Computed values

r2SCAN+U gives rhombohedral CrAg3F6 in R-3c an effective density of valence states at 300 K of 6.4e+20 per cm³, a distance to the next valence band of its spin of 0.00 eV and a distance to the valence top of the other spin of 0.23 eV.
DFT (r2SCAN) gives CeYS3 in Pnma an electron density of states mass of 0.64 m_e, an effective density of conduction states at 300 K of 1.3e+19 per cm³, a distance to the next conduction band of its spin of 0.15 eV, a distance to the conduction bottom of the other spin of 0.01 eV, a hole mass of 11 m_e and a hole density of states mass of 5.0 m_e.